Relaxed structures from a DFT study of Co on Al's site in GaAlSb2 (P-4m2)

They can include metastable forms and reference structures, such as a clean host or a free molecule. Learned potentials proposed many of the starting structures, and made any amorphous part.

A periodic cell (Al23CoGa24Sb48, charge +1, atomic moments summing to 1.3 μB), relaxed in r2SCAN+rVV10:
96
Lattice="8.6766 0 -12.2576 4.3383 13.0149 -6.1288 8.6766 4.3383 12.2576" pbc="T T T"
Sb 15.18 13.09 -13.889
Sb 10.84 8.678 -13.777
Sb 10.837 13.008 -13.787
Ga 13.009 8.683 -12.263
Ga 13.023 13.055 -12.302
Ga 8.695 0.031 -12.223
Ga 8.689 4.328 -12.222
Sb 13.028 10.866 -10.767
Sb 17.351 15.196 -10.755
Sb 8.79 2.168 -10.653
Sb 8.673 6.52 -10.733
Sb 13.009 6.503 -10.726
Sb 8.669 10.855 -10.731
Al 6.537 2.173 -9.186
Co 10.86 2.163 -9.187
Al 10.834 6.494 -9.181
Al 6.503 10.847 -9.186
Al 15.183 10.847 -9.212
Al 10.847 10.858 -9.212
Al 15.183 15.175 -9.208
Sb 10.815 4.232 -7.752
Sb 6.499 8.669 -7.651
Sb 10.85 8.676 -7.66
Sb 15.189 8.68 -7.665
Sb 10.851 13.011 -7.654
Sb 15.188 13.009 -7.662
Sb 6.498 4.342 -7.65
Sb 6.507 13.013 -7.647
Ga 12.977 4.334 -6.177
Ga 8.686 4.357 -6.158
Ga 8.674 8.684 -6.136
Ga 13.021 8.68 -6.142
Ga 8.674 13.037 -6.118
Ga 13.022 13.015 -6.136
Ga 17.347 13.012 -6.13
Sb 4.331 2.176 -4.608
Sb 8.679 2.188 -4.625
Sb 4.33 6.508 -4.605
Sb 8.671 6.505 -4.612
Sb 13.007 6.504 -4.63
Sb 4.335 10.845 -4.611
Sb 8.683 10.847 -4.612
Sb 13.026 10.842 -4.609
Sb 17.357 10.844 -4.609
Sb 12.995 15.185 -4.616
Sb 17.339 15.186 -4.614
Al 6.5 2.17 -3.071
Al 6.492 6.502 -3.062
Al 10.848 6.5 -3.082
Al 15.179 6.499 -3.075
Al 10.852 10.836 -3.074
Al 15.197 10.838 -3.058
Al 19.515 10.849 -3.058
Al 6.507 10.853 -3.069
Al 15.167 15.181 -3.07
Al 19.514 15.181 -3.077
Sb 2.161 4.335 -1.518
Sb 6.489 4.321 -1.507
Sb 10.846 4.331 -1.537
Sb 15.195 4.345 -1.513
Sb 6.507 8.671 -1.52
Sb 10.853 8.664 -1.533
Sb 15.195 8.66 -1.511
Sb 10.85 13.009 -1.535
Sb 15.18 13.013 -1.524
Ga 4.303 4.322 0.032
Ga 8.676 4.336 -0.015
Ga 13.018 4.339 -0.011
Ga 8.682 8.672 -0.012
Ga 13.019 8.673 -0.008
Ga 8.66 13.041 -0.046
Ga 13.015 13.018 0.001
Ga 17.345 13.031 -0.003
Sb 8.694 6.504 1.514
Sb 13.037 6.508 1.514
Sb 13.007 10.847 1.511
Sb 8.663 10.859 1.485
Sb 13.011 15.189 1.52
Sb 4.223 2.141 1.577
Al 10.83 10.856 3.04
Al 6.475 2.167 3.057
Al 6.518 6.507 3.054
Al 10.862 6.505 3.061
Al 15.171 10.846 3.056
Al 10.849 15.188 3.064
Sb 6.494 4.335 4.597
Sb 10.841 4.334 4.602
Sb 10.835 8.683 4.589
Sb 10.834 13.013 4.598
Ga 8.675 4.341 6.124
Ga 13.005 4.345 6.128
Ga 8.674 8.677 6.123
Ga 12.994 8.685 6.124
Ga 13.001 13.013 6.122
Sb 8.674 6.511 7.648
Al 10.839 6.504 9.198

A periodic cell (Al23CoGa24Sb48, charge -1, atomic moments summing to 2.5 μB), relaxed in r2SCAN+rVV10:
96
Lattice="8.6766 0 -12.2576 4.3383 13.0149 -6.1288 8.6766 4.3383 12.2576" pbc="T T T"
Al 10.851 10.852 -15.32
Sb 15.185 13.103 -13.855
Sb 10.848 8.679 -13.779
Sb 10.857 13.025 -13.783
Ga 8.687 13.014 -12.26
Ga 13.057 13.01 -12.287
Ga 8.672 0.041 -12.229
Ga 8.676 4.295 -12.229
Ga 8.681 8.668 -12.247
Ga 13.018 8.67 -12.248
Sb 17.351 15.178 -10.752
Sb 8.769 2.168 -10.664
Sb 8.685 6.494 -10.732
Sb 13.009 6.495 -10.736
Sb 8.675 10.845 -10.729
Sb 13.013 10.851 -10.737
Al 6.54 2.171 -9.219
Co 10.845 2.172 -9.19
Al 6.513 6.503 -9.193
Al 10.848 6.478 -9.169
Al 10.848 10.844 -9.188
Al 15.182 10.842 -9.197
Al 6.504 10.856 -9.183
Sb 6.52 4.331 -7.654
Sb 10.843 4.252 -7.721
Sb 6.509 8.676 -7.652
Sb 10.843 8.67 -7.651
Sb 15.184 8.672 -7.654
Sb 10.84 13.017 -7.651
Sb 15.183 13.016 -7.658
Sb 6.507 13.02 -7.635
Ga 8.716 4.338 -6.153
Ga 12.972 4.336 -6.156
Ga 4.349 4.336 -6.133
Ga 4.342 8.681 -6.122
Ga 8.678 8.685 -6.119
Ga 13.013 8.673 -6.127
Ga 13.014 13.014 -6.133
Ga 17.352 13.012 -6.131
Ga 8.679 13.059 -6.101
Sb 4.338 2.168 -4.604
Sb 8.677 2.164 -4.623
Sb 4.339 6.505 -4.603
Sb 8.678 6.504 -4.614
Sb 13.01 6.499 -4.613
Sb 13.014 10.845 -4.605
Sb 17.354 10.844 -4.602
Sb 4.344 10.855 -4.604
Sb 8.667 10.86 -4.605
Sb 13.011 15.182 -4.606
Sb 17.353 15.181 -4.605
Al 2.169 2.169 -3.055
Al 6.518 2.169 -3.069
Al 10.845 2.168 -3.08
Al 2.171 6.501 -3.055
Al 6.513 6.506 -3.064
Al 10.844 6.509 -3.068
Al 15.174 6.506 -3.064
Al 15.182 10.842 -3.06
Al 10.838 10.854 -3.066
Al 15.181 15.183 -3.064
Al 6.507 10.874 -3.04
Sb 2.17 4.335 -1.509
Sb 6.502 4.337 -1.522
Sb 10.847 4.334 -1.529
Sb 15.189 4.338 -1.519
Sb 6.504 8.679 -1.526
Sb 10.845 8.678 -1.526
Sb 15.19 8.673 -1.517
Sb 10.831 13.024 -1.526
Sb 15.186 13.014 -1.518
Ga 4.342 4.295 0.027
Ga 8.678 4.334 -0.006
Ga 13.016 4.338 -0.003
Ga 8.674 8.671 -0.001
Ga 13.015 8.673 -0.001
Ga 8.633 13.006 -0.028
Ga 13.003 13.012 -0.006
Sb 8.675 6.502 1.524
Sb 13.02 6.505 1.525
Sb 8.674 10.844 1.517
Sb 13.015 10.845 1.524
Sb 13.013 15.18 1.524
Sb 4.244 2.169 1.596
Al 6.475 2.167 3.035
Al 6.501 6.497 3.064
Al 10.848 6.506 3.064
Al 10.841 10.846 3.062
Al 10.835 15.188 3.06
Sb 6.494 4.325 4.603
Sb 10.845 4.338 4.611
Sb 10.847 8.676 4.607
Sb 10.848 13.017 4.605
Ga 8.664 4.335 6.125
Ga 8.675 8.672 6.132
Sb 8.674 6.503 7.657

A periodic cell (Al23CoGa24Sb48, charge -2, atomic moments summing to 1.8 μB), relaxed in r2SCAN+rVV10:
96
Lattice="8.6766 0 -12.2576 4.3383 13.0149 -6.1288 8.6766 4.3383 12.2576" pbc="T T T"
Al 10.848 6.49 -15.289
Al 10.863 10.858 -15.315
Sb 15.195 13.189 -13.915
Sb 10.848 8.682 -13.772
Sb 10.865 13.029 -13.775
Ga 8.694 13.016 -12.255
Ga 13.106 13.011 -12.318
Ga 8.655 0.048 -12.224
Ga 8.651 4.293 -12.224
Ga 8.68 8.662 -12.235
Ga 13.021 8.664 -12.237
Sb 17.347 15.178 -10.774
Sb 8.674 2.171 -10.673
Sb 8.685 6.489 -10.719
Sb 12.993 6.49 -10.725
Sb 8.675 10.845 -10.721
Sb 13.018 10.856 -10.746
Co 10.793 2.168 -9.325
Al 6.511 6.498 -9.182
Al 10.86 10.845 -9.189
Al 15.183 10.837 -9.197
Al 6.506 10.866 -9.164
Al 10.843 6.446 -9.135
Sb 10.857 4.163 -7.785
Sb 10.842 8.667 -7.654
Sb 15.183 8.67 -7.651
Sb 10.845 13.022 -7.655
Sb 15.193 13.016 -7.662
Sb 6.523 4.325 -7.646
Sb 6.506 8.676 -7.642
Sb 6.513 13.028 -7.608
Ga 8.765 4.342 -6.19
Ga 12.931 4.348 -6.177
Ga 4.353 4.337 -6.125
Ga 4.34 8.686 -6.105
Ga 8.682 8.69 -6.11
Ga 13.009 8.677 -6.124
Ga 13.021 13.017 -6.142
Ga 17.358 13.01 -6.127
Ga 8.703 13.088 -6.075
Sb 4.337 2.17 -4.593
Sb 8.685 2.169 -4.643
Sb 4.338 6.504 -4.588
Sb 8.681 6.498 -4.621
Sb 13.011 6.504 -4.612
Sb 17.356 10.845 -4.589
Sb 4.359 10.862 -4.592
Sb 8.666 10.866 -4.6
Sb 13.008 10.853 -4.607
Sb 13.045 15.184 -4.614
Sb 17.368 15.182 -4.602
Al 6.535 2.17 -3.078
Al 10.849 2.166 -3.095
Al 6.525 6.508 -3.06
Al 10.844 6.516 -3.071
Al 15.169 6.511 -3.063
Al 15.172 10.85 -3.061
Al 10.835 10.866 -3.061
Al 15.2 15.187 -3.06
Al 2.17 2.171 -3.037
Al 6.517 10.909 -3.009
Sb 2.172 4.328 -1.478
Sb 6.503 4.333 -1.524
Sb 10.848 4.334 -1.539
Sb 15.184 4.333 -1.531
Sb 6.502 8.688 -1.528
Sb 10.835 8.684 -1.527
Sb 15.176 8.682 -1.525
Sb 10.828 13.033 -1.516
Sb 15.187 13.018 -1.511
Ga 8.592 13.001 -0.053
Ga 8.682 4.337 -0.012
Ga 13.013 4.335 -0.009
Ga 8.667 8.676 0.005
Ga 13.003 8.679 -0.003
Ga 12.999 13.015 -0.002
Ga 4.36 4.271 0.057
Sb 8.656 6.504 1.525
Sb 12.973 6.505 1.517
Sb 8.676 10.849 1.52
Sb 13.015 10.848 1.531
Sb 13.013 15.181 1.539
Sb 4.28 2.17 1.647
Al 6.52 2.171 3.034
Al 15.157 6.508 3.038
Al 10.814 15.185 3.05
Al 6.486 6.49 3.07
Al 10.818 6.504 3.068
Al 10.838 10.841 3.068
Sb 6.489 4.323 4.615
Sb 10.845 4.339 4.622
Sb 10.845 8.673 4.618
Sb 10.853 13.017 4.606
Ga 8.658 4.334 6.132
Ga 8.671 8.673 6.141
Sb 8.679 6.503 7.667

A periodic cell (Al11CoGa12Sb24, charge +2), relaxed in HSE06:
48
Lattice="-4.3383 -8.6766 -6.1288 4.3383 -8.6766 6.1288 -8.6766 4.3383 6.1288" pbc="T T T"
Al -6.439 -6.486 -3.029
Co -2.149 -6.509 -2.912
Sb -2.187 -8.655 -1.665
Sb -2.205 -4.379 -1.652
Sb -2.14 -13.037 -1.479
Sb -6.51 -8.677 -1.548
Sb -6.552 -4.303 -1.493
Ga -4.333 -13.013 -0.004
Ga -4.344 -8.659 -0.042
Ga -4.356 -4.356 -0.034
Ga -12.963 -4.325 0.026
Ga -8.743 -4.337 0.026
Sb -4.305 -10.835 1.496
Sb -0.015 -10.824 1.528
Sb -8.677 -6.523 1.513
Sb -4.331 -6.513 1.508
Sb -0.019 -6.526 1.533
Sb -4.385 -2.183 1.518
Sb -0.052 -2.189 1.497
Sb 0.258 -15.169 1.704
Sb -8.926 -2.162 1.668
Al -6.487 -10.82 3.031
Al -10.865 -6.584 2.993
Al -6.507 -6.497 3.043
Al -2.176 -10.821 3.079
Al -2.187 -6.515 3.079
Al -6.583 -2.189 3.065
Al -2.21 -2.183 3.059
Sb -6.507 -12.99 4.577
Sb -6.492 -8.672 4.592
Sb -2.187 -8.681 4.647
Sb -6.497 -4.348 4.599
Sb -2.162 -4.345 4.599
Sb -6.508 -0.007 4.585
Sb 2.182 -8.649 4.667
Ga -0.007 -8.676 6.146
Ga -8.694 -4.313 6.06
Ga -4.323 -4.33 6.119
Ga -8.695 -0.051 6.064
Ga -4.341 -0.022 6.107
Ga -8.616 -8.667 6.153
Ga -4.375 -8.67 6.158
Sb -4.3 -6.498 7.669
Sb 0.067 -6.497 7.661
Sb -4.333 -2.171 7.653
Al -6.491 -6.433 9.146
Al -2.116 -6.511 9.19
Al -6.501 -2.169 9.172

A periodic cell (Al11CoGa12Sb24, charge +2, net moment 2 μB), relaxed in HSE06:
48
Lattice="-4.3383 -8.6766 -6.1288 4.3383 -8.6766 6.1288 -8.6766 4.3383 6.1288" pbc="T T T"
Al -6.536 -6.494 -3.084
Sb -2.165 -8.663 -1.585
Sb -2.171 -4.368 -1.575
Sb -2.159 -13.019 -1.507
Sb -6.513 -8.675 -1.539
Sb -6.534 -4.326 -1.501
Ga -4.327 -8.671 -0.052
Ga -0.008 -17.317 0.027
Ga 0 -13.025 0.019
Ga -4.332 -4.356 -0.043
Ga -8.698 -4.318 0.035
Sb -4.328 -10.838 1.517
Sb -0.012 -10.837 1.542
Sb -8.668 -6.525 1.531
Sb -4.344 -6.519 1.519
Sb -0.005 -6.526 1.529
Sb -4.305 -2.182 1.514
Sb 0.004 -2.181 1.507
Sb 0.025 -15.165 1.624
Sb -8.7 -2.158 1.613
Al -6.498 -10.828 3.047
Al -10.845 -6.526 3.038
Al -2.177 -6.511 3.045
Al -6.478 -2.187 3.027
Al -2.148 -2.175 3.039
Al -2.18 -10.828 3.065
Al 2.163 -10.822 3.063
Al -6.506 -6.52 3.059
Co -10.848 -2.171 3.051
Sb -6.516 -12.975 4.643
Sb -6.501 -8.689 4.642
Sb -2.173 -8.668 4.633
Sb 2.167 -8.659 4.635
Sb -6.495 -4.346 4.606
Sb -2.164 -4.342 4.6
Sb -6.502 -0.014 4.595
Ga -0.001 -8.666 6.133
Ga -8.697 -4.34 6.075
Ga -4.326 -4.341 6.111
Ga 0.003 -4.336 6.112
Ga -8.689 -0.029 6.075
Ga -4.336 -0.014 6.106
Ga -4.336 -8.681 6.162
Sb -4.339 -6.496 7.686
Sb -0.034 -6.494 7.679
Sb -4.334 -2.177 7.663
Al -2.184 -6.485 9.216
Al -6.508 -2.166 9.175

A periodic cell (Al11CoGa12Sb24, charge +1, net moment 1 μB), relaxed in HSE06:
48
Lattice="-4.3383 -8.6766 -6.1288 4.3383 -8.6766 6.1288 -8.6766 4.3383 6.1288" pbc="T T T"
Ga -4.347 -8.645 -6.1
Al -6.53 -6.496 -3.082
Co -2.17 -6.512 -3.058
Sb -6.51 -8.677 -1.557
Sb -2.162 -8.661 -1.586
Sb -2.17 -4.369 -1.577
Sb -2.167 -13.021 -1.519
Sb -6.532 -4.324 -1.516
Ga -0.006 -13.026 0.02
Ga -4.331 -8.674 -0.046
Ga -4.337 -4.36 -0.037
Ga -8.697 -4.317 0.039
Sb -4.34 -10.839 1.511
Sb -0.012 -10.847 1.533
Sb -8.66 -6.518 1.521
Sb -4.336 -6.524 1.511
Sb -0.009 -6.518 1.516
Sb -4.312 -2.177 1.504
Sb 0.009 -2.175 1.502
Sb 0.036 -15.167 1.616
Sb -8.7 -2.161 1.621
Al -10.839 -6.523 3.035
Al -6.476 -2.185 3.045
Al -2.152 -2.179 3.042
Al -6.497 -10.828 3.073
Al -2.186 -10.827 3.066
Al 2.159 -10.825 3.061
Al -6.499 -6.514 3.067
Al -2.176 -6.508 3.057
Sb -6.515 -12.99 4.631
Sb -6.499 -8.677 4.633
Sb -2.188 -8.673 4.62
Sb 2.164 -8.659 4.627
Sb -6.496 -4.346 4.603
Sb -2.166 -4.339 4.591
Sb -6.491 -0.009 4.594
Ga -0.014 -8.667 6.133
Ga -8.696 -4.34 6.09
Ga -4.327 -4.334 6.126
Ga -0.005 -4.335 6.121
Ga -8.683 -0.022 6.082
Ga -4.325 -0.016 6.119
Ga -4.344 -8.68 6.176
Sb -4.34 -6.494 7.679
Sb -0.027 -6.498 7.668
Sb -4.327 -2.175 7.665
Al -2.18 -6.493 9.22
Al -6.512 -2.167 9.173

A periodic cell (Al11CoGa12Sb24, charge -1, net moment 3 μB), relaxed in HSE06 with forces of up to 0.11 eV/Å left:
48
Lattice="-4.3383 -8.6766 -6.1288 4.3383 -8.6766 6.1288 -8.6766 4.3383 6.1288" pbc="T T T"
Al -6.491 -6.503 -3.086
Al -2.169 -10.834 -3.047
Co -2.166 -6.504 -3.05
Sb -2.175 -8.635 -1.576
Sb -2.17 -4.38 -1.572
Sb -2.167 -13.017 -1.53
Sb -6.502 -8.666 -1.53
Sb -6.51 -4.345 -1.527
Ga -0.01 -17.319 0.023
Ga -0.009 -13.05 0.027
Ga -8.679 -8.669 -0.005
Ga -4.308 -8.689 -0.013
Ga -0.038 -8.693 -0.022
Ga -8.669 -4.306 0.024
Ga -4.31 -4.325 -0.022
Ga -0.037 -4.325 -0.015
Sb -4.338 -10.851 1.532
Sb 0.008 -10.85 1.521
Sb -8.678 -6.504 1.526
Sb -4.343 -6.504 1.51
Sb 0 -6.512 1.508
Sb -4.333 -2.17 1.528
Sb 0.008 -2.162 1.521
Sb 0.058 -15.187 1.579
Sb -8.729 -2.167 1.574
Al -6.521 -2.166 3.041
Al -2.158 -10.852 3.068
Al 2.168 -10.856 3.085
Al -6.508 -10.843 3.078
Al -6.505 -6.506 3.068
Al -2.171 -6.507 3.051
Al 2.16 -6.505 3.058
Al -2.161 -2.157 3.064
Sb -6.507 -13.013 4.612
Sb -6.51 -8.672 4.611
Sb -2.171 -8.673 4.593
Sb 2.169 -8.672 4.598
Sb -6.513 -4.33 4.597
Sb -2.173 -4.337 4.591
Sb -6.517 -0.005 4.599
Ga -0.001 -8.679 6.128
Ga -4.344 -4.341 6.13
Ga -0.002 -4.34 6.128
Ga -4.331 -8.706 6.15
Sb -4.341 -6.511 7.657
Sb -0.005 -6.508 7.655
Sb -4.337 -2.165 7.653
Al -2.171 -6.504 9.204

A periodic cell (Al11CoGa12Sb24, charge -2, net moment 2 μB), relaxed in HSE06 with forces of up to 0.11 eV/Å left:
48
Lattice="-4.3383 -8.6766 -6.1288 4.3383 -8.6766 6.1288 -8.6766 4.3383 6.1288" pbc="T T T"
Al -6.527 -6.505 -3.091
Al -2.164 -10.791 -3.011
Sb -2.159 -8.537 -1.634
Sb -2.156 -4.478 -1.636
Sb -2.176 -13.006 -1.54
Sb -6.492 -8.662 -1.52
Sb -6.498 -4.354 -1.524
Ga -4.257 -4.325 -0.052
Ga -0.03 -17.307 0.031
Ga -0.033 -13.063 0.038
Ga -8.673 -8.662 0.004
Ga -4.256 -8.687 -0.04
Ga -0.073 -8.699 -0.034
Ga -0.074 -4.315 -0.031
Ga -8.64 -4.282 0.051
Sb 0.007 -10.855 1.522
Sb -4.342 -10.845 1.534
Sb -8.672 -6.501 1.546
Sb -4.34 -6.502 1.503
Sb 0.005 -6.508 1.497
Sb -4.3 -2.174 1.523
Sb 0.033 -2.156 1.52
Sb 0.002 -15.189 1.581
Sb -8.706 -2.167 1.621
Al -2.165 -6.505 3.042
Co -10.876 -2.168 2.952
Al -6.483 -2.164 3.036
Al -2.159 -10.863 3.068
Al 2.147 -10.897 3.122
Al -6.505 -10.845 3.094
Al -6.49 -6.51 3.08
Al 2.15 -6.504 3.062
Al -2.135 -2.146 3.062
Sb -6.499 -13.011 4.641
Sb -6.511 -8.676 4.635
Sb -2.173 -8.671 4.585
Sb 2.161 -8.68 4.587
Sb -6.515 -4.326 4.605
Sb -2.177 -4.335 4.591
Sb -6.517 -0.009 4.611
Ga -0.004 -8.679 6.127
Ga -4.348 -4.35 6.142
Ga -0.005 -4.337 6.132
Ga -4.316 -8.733 6.176
Sb -4.365 -6.52 7.673
Sb -0.045 -6.508 7.661
Sb -4.336 -2.165 7.663
Al -2.199 -6.501 9.224

A periodic cell (Al11CoGa12Sb24, charge -4), relaxed in HSE06:
48
Lattice="-4.3383 -8.6766 -6.1288 4.3383 -8.6766 6.1288 -8.6766 4.3383 6.1288" pbc="T T T"
Al -6.419 -6.511 -3.145
Al -2.202 -10.777 -2.987
Sb -2.172 -8.461 -1.722
Sb -2.167 -4.55 -1.729
Sb -2.202 -13.018 -1.547
Sb -6.488 -8.641 -1.511
Sb -6.473 -4.376 -1.54
Ga -4.216 -8.708 -0.052
Ga -0.134 -8.724 -0.063
Ga -4.217 -4.311 -0.076
Ga -0.142 -4.266 -0.052
Ga -8.692 -8.634 -0.009
Ga -0.048 -17.244 0.054
Ga -0.045 -13.146 0.052
Ga -8.626 -4.228 0.057
Sb -0.002 -6.495 1.434
Sb -4.356 -10.871 1.545
Sb 0.001 -10.893 1.496
Sb -8.711 -6.478 1.547
Sb -4.351 -6.499 1.483
Sb -4.351 -2.15 1.529
Sb 0.002 -2.121 1.533
Sb 0.231 -15.199 1.676
Sb -8.895 -2.169 1.701
Al -2.158 -6.502 3.004
Al 2.115 -6.504 3.035
Al -6.581 -2.139 3
Al -6.519 -10.868 3.103
Al -2.146 -10.892 3.054
Al 2.119 -10.914 3.123
Al -6.508 -6.514 3.061
Co -10.849 -2.171 3.052
Al -2.172 -2.116 3.063
Sb -2.175 -8.671 4.546
Sb -6.513 -13.032 4.648
Sb -6.522 -8.678 4.621
Sb 2.147 -8.679 4.563
Sb -6.553 -4.314 4.579
Sb -2.198 -4.332 4.575
Sb -6.554 0.001 4.607
Ga -0.017 -8.669 6.106
Ga -4.385 -4.356 6.122
Ga -0.028 -4.355 6.132
Ga -4.316 -8.791 6.18
Sb -4.347 -2.161 7.648
Sb -4.389 -6.532 7.653
Sb -0.022 -6.519 7.67
Al -2.212 -6.497 9.204

A periodic cell (Al11CoGa12Sb24, charge -4), relaxed in HSE06 with forces of up to 0.22 eV/Å left:
48
Lattice="-4.3383 -8.6766 -6.1288 4.3383 -8.6766 6.1288 -8.6766 4.3383 6.1288" pbc="T T T"
Al -6.524 -6.517 -3.122
Al -2.194 -10.788 -3.023
Sb -2.187 -13.012 -1.574
Sb -2.199 -8.572 -1.606
Sb -2.195 -4.462 -1.631
Sb -6.49 -4.364 -1.563
Sb -6.503 -8.657 -1.535
Ga -0.045 -17.292 0.042
Ga -0.037 -13.08 0.036
Ga -8.682 -8.651 0.016
Ga -4.283 -8.707 0
Ga -0.076 -8.705 -0.027
Ga -8.629 -4.288 0.024
Ga -4.279 -4.31 -0.025
Ga -0.082 -4.301 -0.037
Sb -4.379 -10.86 1.544
Sb -0.012 -10.867 1.513
Sb -8.711 -6.474 1.542
Sb -4.377 -6.505 1.503
Sb -0.016 -6.498 1.471
Sb -4.333 -2.163 1.53
Sb 0.002 -2.146 1.518
Sb 0.03 -15.192 1.602
Sb -8.675 -2.165 1.555
Co -10.82 -2.201 2.947
Al -2.169 -10.866 3.047
Al -2.172 -6.494 3.013
Al 2.134 -6.505 3.035
Al -6.502 -2.153 3.038
Al -6.528 -10.853 3.101
Al 2.126 -10.903 3.11
Al -6.522 -6.513 3.078
Al -2.157 -2.142 3.058
Sb -2.153 -8.662 4.532
Sb -6.522 -13.021 4.639
Sb -6.511 -8.68 4.625
Sb 2.156 -8.679 4.553
Sb -6.535 -4.321 4.584
Sb -2.184 -4.336 4.568
Sb -6.534 0.006 4.592
Ga 0.003 -8.674 6.124
Ga -4.356 -4.346 6.145
Ga -0.005 -4.346 6.135
Ga -4.278 -8.716 6.152
Sb -4.398 -6.525 7.662
Sb -0.073 -6.511 7.662
Sb -4.358 -2.163 7.66
Al -2.224 -6.496 9.207

A periodic cell (Al11CoGa12Sb24, charge -3, net moment 1 μB), relaxed in HSE06:
48
Lattice="-4.3383 -8.6766 -6.1288 4.3383 -8.6766 6.1288 -8.6766 4.3383 6.1288" pbc="T T T"
Al -6.503 -6.513 -3.116
Al -2.176 -10.792 -3.008
Sb -2.179 -13.014 -1.558
Sb -2.182 -8.556 -1.624
Sb -2.185 -4.458 -1.625
Sb -6.491 -8.66 -1.533
Sb -6.486 -4.363 -1.549
Ga -0.033 -13.083 0.047
Ga -8.667 -8.663 0.012
Ga -4.262 -8.698 -0.019
Ga -0.075 -8.706 -0.033
Ga -8.631 -4.305 0.029
Ga -4.269 -4.314 -0.031
Ga -0.077 -4.304 -0.033
Ga -0.037 -17.292 0.054
Sb -4.361 -10.856 1.549
Sb -0.005 -10.865 1.525
Sb -4.35 -6.503 1.512
Sb -0.005 -6.505 1.481
Sb -4.317 -2.164 1.543
Sb 0.026 -2.155 1.529
Sb 0.054 -15.19 1.623
Sb -8.691 -6.492 1.556
Sb -8.663 -2.174 1.565
Al -2.156 -6.499 3.027
Al 2.14 -6.508 3.049
Co -10.786 -2.171 2.968
Al -6.486 -2.156 3.042
Al -6.511 -10.855 3.104
Al -2.161 -10.859 3.061
Al 2.134 -10.895 3.12
Al -6.499 -6.512 3.079
Al -2.136 -2.146 3.058
Sb -6.518 -13.02 4.647
Sb -6.509 -8.678 4.629
Sb -2.157 -8.661 4.565
Sb 2.17 -8.677 4.564
Sb -6.527 -4.324 4.592
Sb -2.18 -4.335 4.582
Sb -6.524 0.002 4.607
Ga 0.018 -8.671 6.13
Ga -4.353 -4.342 6.145
Ga -0.001 -4.347 6.136
Ga -4.294 -8.709 6.163
Sb -4.381 -6.513 7.682
Sb -0.053 -6.509 7.681
Sb -4.348 -2.169 7.683
Al -2.206 -6.495 9.219

A periodic cell (Al11CoGa12Sb24), relaxed in HSE06:
48
Lattice="-4.3383 -8.6766 -6.1288 4.3383 -8.6766 6.1288 -8.6766 4.3383 6.1288" pbc="T T T"
Ga -4.337 -8.623 -6.06
Al -6.645 -6.485 -3.031
Sb -2.166 -8.452 -1.728
Sb -2.184 -4.579 -1.722
Sb -2.151 -12.992 -1.506
Sb -6.517 -8.679 -1.546
Sb -6.557 -4.306 -1.499
Ga -4.292 -8.635 -0.088
Ga -4.302 -4.389 -0.092
Ga -8.664 -8.691 0.014
Ga 0.004 -13.042 0.074
Ga -8.692 -4.29 0.104
Sb -4.329 -10.809 1.479
Sb -0.038 -10.809 1.499
Sb -8.644 -6.52 1.547
Sb -4.346 -6.513 1.509
Sb -0.012 -6.523 1.528
Sb -4.248 -2.206 1.453
Sb 0.011 -2.198 1.465
Sb -0.038 -15.173 1.753
Sb -8.642 -2.168 1.77
Co -10.849 -2.169 2.85
Al 2.136 -10.883 3.048
Al -10.84 -6.469 3.029
Al -2.13 -2.174 3.042
Al -6.481 -10.824 3.075
Al -2.192 -10.828 3.067
Al -6.484 -6.521 3.103
Al -2.189 -6.52 3.067
Al 2.16 -6.506 3.066
Al -6.351 -2.194 3.059
Sb -2.204 -8.683 4.634
Sb 2.17 -8.69 4.629
Sb -6.475 -4.34 4.617
Sb -2.174 -4.34 4.586
Sb -6.481 -0.021 4.599
Sb -6.497 -12.974 4.657
Sb -6.5 -8.692 4.662
Ga -8.728 -4.299 6.036
Ga -8.727 -0.064 6.03
Ga -0.014 -8.673 6.128
Ga -0.009 -4.324 6.118
Ga -4.349 -8.718 6.234
Ga -4.32 -4.34 6.152
Sb -0.077 -6.492 7.645
Sb -4.341 -6.504 7.697
Sb -4.33 -2.171 7.682
Al -2.19 -6.487 9.254

A periodic cell (Al11CoGa12Sb24, net moment 2 μB), relaxed in HSE06:
48
Lattice="-4.3383 -8.6766 -6.1288 4.3383 -8.6766 6.1288 -8.6766 4.3383 6.1288" pbc="T T T"
Al -6.499 -6.505 -3.099
Co -2.172 -6.505 -3.054
Sb -2.173 -13.008 -1.534
Sb -6.493 -8.671 -1.539
Sb -2.176 -8.63 -1.549
Sb -2.178 -4.384 -1.546
Sb -6.513 -4.343 -1.534
Ga -0.011 -17.316 -0.002
Ga -0.016 -13.052 0.006
Ga -8.66 -8.676 -0.003
Ga -4.313 -8.691 -0.017
Ga -0.031 -8.692 -0.027
Ga -8.658 -4.305 0.021
Ga -4.324 -4.331 -0.026
Ga -0.03 -4.324 -0.033
Sb -4.353 -10.85 1.541
Sb -0.004 -10.864 1.52
Sb -8.666 -6.502 1.536
Sb -4.342 -6.509 1.513
Sb -0.001 -6.505 1.499
Sb -4.334 -2.164 1.525
Sb 0.011 -2.15 1.519
Sb 0.044 -15.187 1.57
Sb -8.718 -2.17 1.587
Al -2.168 -6.505 3.042
Al 2.157 -6.506 3.048
Al -6.506 -2.169 3.043
Al 2.157 -10.87 3.058
Al -6.502 -10.843 3.1
Al -2.17 -10.841 3.062
Al -10.842 -6.482 3.056
Al -6.495 -6.505 3.078
Al -2.157 -2.169 3.051
Sb -6.498 -13.025 4.627
Sb -6.504 -8.665 4.626
Sb -2.189 -8.665 4.596
Sb 2.164 -8.683 4.597
Sb -6.505 -4.328 4.613
Sb -2.176 -4.341 4.594
Sb -6.505 -0.007 4.615
Ga -0.014 -8.674 6.114
Ga -4.335 -4.334 6.141
Ga -0.007 -4.333 6.122
Ga -4.33 -8.709 6.159
Sb -4.338 -6.514 7.671
Sb -0.015 -6.505 7.655
Sb -4.327 -2.161 7.676
Al -2.171 -6.508 9.213
